{"compound": "β-Ga2O3 (C2/m) with Br on 5.56% of the O sites (3.2×10²¹ cm⁻³)", "system": "periodic array of neutral dopants, site beside 3 Ga (1 of them tetrahedral), at the undoped r2SCAN lattice, no spin-orbit coupling", "method": "TASK on r²SCAN geometries", "remark": "not checked against measurements; forms that distort the whole host were lower", "valence band edge shift due to doping (lowest split component) [eV]": -0.382, "VBM spectral weight (lowest split component) [%]": 14, "doping shift ΔEv of the second-lowest-energy component of the split VB edge [eV]": -0.336, "spectral weight w of the second-lowest-lying state split from the VB edge [%]": 10, "shift on doping of the third-lowest level into which the valence band edge splits [eV]": 0.285, "spectral weight of the third-lowest level into which the valence band edge splits [%]": 62}
{"compound": "heavily germanium-doped InP (F-43m, 1.2×10²¹ dopant atoms/cm³ on 6.25% of the phosphorus sites)", "system": "neutral dopants in a periodic supercell, lattice constants fixed at the undoped r2SCAN+rVV10 values, without SOC", "method": "TASK on r²SCAN geometries", "remark": "not checked against measurements", "valence band edge shift due to doping (lowest split component) [eV]": -0.610, "VBM spectral weight (lowest split component) [%]": 15, "doping shift ΔEv of the second-lowest-energy component of the split VB edge [eV]": 0.301, "spectral weight w of the second-lowest-lying state split from the VB edge [%]": 84}
{"compound": "3C-SiC (F-43m) with Al on 3.7% of the Si sites (1.8×10²¹ cm⁻³)", "system": "periodic array of neutral dopants, at the undoped r2SCAN lattice, no spin-orbit coupling", "method": "TASK on r²SCAN geometries", "remark": "not checked against measurements", "valence band edge shift due to doping (lowest split component) [eV]": -0.474, "VBM spectral weight (lowest split component) [%]": 11, "doping shift ΔEv of the second-lowest-energy component of the split VB edge [eV]": 0.129, "spectral weight w of the second-lowest-lying state split from the VB edge [%]": 88}
{"compound": "Ga-doped 4H-SiC (P6₃mc, 3.0×10²¹ cm⁻³, 6.25% of C sites substituted)", "system": "neutral impurity under periodic boundary conditions, hexagonal-layer site surrounded by 4 Si, site-symmetry group 3m, cell held at the undoped r2SCAN lattice, without spin-orbit coupling", "method": "TASK on r²SCAN geometries", "remark": "not checked against measurements; another form is close in energy, and other methods may prefer it; the valence band edge is ill-defined", "majority-spin VB edge shift (doped − undoped), lowest split level [eV]": -0.281, "share of the majority-spin VBM spectral weight carried by the lowest split level [%]": 69, "doping-induced valence-band-edge shift ΔEv for the second-lowest split component (majority spin) [eV]": 2.467, "majority-spin spectral weight carried by the second-lowest level arising from the splitting of the valence band maximum (VBM) [%]": 21}
{"compound": "InGaZnO4 (R3m) containing 3.1×10²¹ cm⁻³ of Nb_Zn defects (25% of Zn sites)", "system": "crystalline, separate Ga and Zn layers, periodic dopants (q = 0), undoped r2SCAN cell, w/o SOC", "method": "TASK on r²SCAN geometries", "remark": "not checked against measurements; the valence band edge is ill-defined", "majority-spin VB edge shift (doped − undoped), lowest split level [eV]": -2.345, "share of the majority-spin VBM spectral weight carried by the lowest split level [%]": 8, "doping-induced valence-band-edge shift ΔEv for the second-lowest split component (majority spin) [eV]": -1.188, "majority-spin spectral weight carried by the second-lowest level arising from the splitting of the valence band maximum (VBM) [%]": 13, "shift on doping of the third-lowest level into which the valence band edge splits (majority spin) [eV]": -1.034, "spectral weight of the third-lowest level into which the valence band edge splits (majority spin) [%]": 12}
{"compound": "InGaZnO4 (R3m) containing 3.1×10²¹ cm⁻³ of Sr_Zn defects (25% of Zn sites)", "system": "crystalline, separate Ga and Zn layers, periodic dopants (q = 0), undoped r2SCAN cell, w/o SOC", "method": "HSE06 on r²SCAN geometries", "remark": "not checked against measurements", "valence band edge shift due to doping (lowest split component) [eV]": -0.455, "VBM spectral weight (lowest split component) [%]": 8, "doping shift ΔEv of the second-lowest-energy component of the split VB edge [eV]": -0.235, "spectral weight w of the second-lowest-lying state split from the VB edge [%]": 65}
{"compound": "3C-SiC (F-43m) containing 1.8×10²¹ cm⁻³ of substitutional Ga_Si (3.7% of the Si sublattice)", "system": "periodic dopants in charge state q = 0, undoped lattice parameters from r2SCAN, w/o SOC", "method": "r2SCAN meta-GGA", "remark": "not checked against measurements", "valence band edge shift due to doping (lowest split component) [eV]": -0.403, "VBM spectral weight (lowest split component) [%]": 21, "doping shift ΔEv of the second-lowest-energy component of the split VB edge [eV]": 0.200, "spectral weight w of the second-lowest-lying state split from the VB edge [%]": 77}